DFT results

## rutile MnF2 (0 0 1), 5.0 Å slab
GGA-PBEsol results
remark: not the ground state
surface energy: 0.65 J/m2

## orthorhombic ordered Ga0.5Al0.5As (1 0 0) in No. 31, 6.1 Å slab
GGA-PBE results
surface energy: 0.60 J/m2

## cubic Si4GeC3 in No. 215
GGA-PBEsol results
volume: 12.7 Å³/atom

## orthorhombic Ag3Cu3In2 in No. 25
PW91 results
remark: doubtful: it includes the strain energy of another functional's geometry
formation energy: 0.18 eV/atom

## tetragonal BSbO4 (1 1 0) in No. 141, 4.4 Å slab
GGA-PBEsol results
surface energy: 1.17 J/m2

## CoNiPtSi6 in Imm2
GGA-PBEsol results
volume: 13.7 Å³/atom

## Cd5HgTe6 in P3m1, neutral Te vacancy (site 1 of 6), 36-atom cell, from the pure elements
optB88-vdW results
remark: doubtful: it includes the strain energy of another functional's geometry
formation energy: 0.51 eV

## monoclinic ordered Zr0.5Ti0.5Se2 in No. 10, nanosheet, 1-layer slab
DFT-LDA results
remark: doubtful
work function: 5.54 eV

## orthorhombic ordered W0.5Mo0.5Si2 (1 0 0) in No. 65, 4.6 Å slab
GGA-PBE results
mean distance to the nearest neighbour: 2.535 Å
distance between the film's outermost nuclei: 2.494 Å
shortest distance between two atoms: 2.530 Å

## rock-salt YAs in Fm-3m, (001) surface, 11.7 Å film
GGA-PBE results
work function: 3.96 eV

## rhombohedral ScGaO3 in No. 161
GGA-PBEsol results
bulk modulus: 188 GPa

## I-Cu2WS4 in I-42m, sheet, 1 layer
DFT-LDA results
remark: doubtful: it includes the strain energy of another functional's geometry
formation energy: -0.48 eV/atom

## In4TeSSe2 in Cm, sheet, 2 layers
PBE+D3(BJ) results
remark: doubtful
ionization potential: 5.77 eV

## monoclinic Mn2Cu3 (1 0 0) in No. 12, 7.3 Å slab
GGA-PBE results
remark: doubtful: it includes the strain energy of another functional's geometry
surface energy: 2.10 J/m2

## monoclinic ordered Zr0.5Ti0.5O2 (1 1 0) in No. 12, 7.3 Å slab
SevenNet-0+D3(BJ) (machine-learned potential) results
surface energy: 0.80 J/m2

## monoclinic ordered In0.875Al0.125N in No. 8, In_i[0] center, supercell size: 32 atoms, reference: pure elements
r2SCAN meta-GGA results
formation energy: 6.66 eV

## tetragonal TaNiAl2 (1 0 0) in No. 119, 3.8 Å slab
GGA-PBE results
work function: 4.01 eV

## tetragonal ordered ZnS0.5Se0.5 in No. 115, S_Se[0] center, supercell size: 32 atoms, reference: pure elements
GGA-PBE results
formation energy: -0.20 eV

## fcc NiH (1 1 0), 9.1 Å slab
r2SCAN meta-GGA results
density of states within about 0.2 eV of the Fermi level: 0.560 states/eV per atom

## FeB-type YNi (0 1 0) in No. 62, 8.2 Å slab
GGA-PBE results
mean distance to the nearest neighbour: 2.582 Å
distance between the film's outermost nuclei: 6.058 Å
shortest distance between two atoms: 2.388 Å

## trigonal ordered GaAs0.5Sb0.5 in No. 156, Cu_i[0] center, supercell size: 36 atoms, reference: pure elements
AM05 results
remark: doubtful: it includes the strain energy of another functional's geometry
formation energy: 1.40 eV

## LaSO in Cmce, (110) surface, 8.1 Å film
r2SCAN meta-GGA results
mean distance to the nearest neighbour: 2.197 Å
distance between the film's outermost nuclei: 7.212 Å
shortest distance between two atoms: 2.088 Å

## triclinic Mg2Cd2HgTe2Se3 in No. 1
PET-OMat-S+D3(BJ) (machine-learned potential) results
bulk modulus: 44 GPa

## monoclinic YSc2Al2N5 (1 0 0) in No. 12, 18.4 Å slab
GGA-PBE results
calculated band gap: 0.57 eV